First-principles data

- Ga2In2AlP3As2 in Cm: PBE+D3(BJ) (remark: doubtful: it includes the strain energy of another functional's geometry) formation energy referenced to the Cm phases of In3Ga2P3As2 and Al3Ga2P3As2 4.804 meV atom⁻¹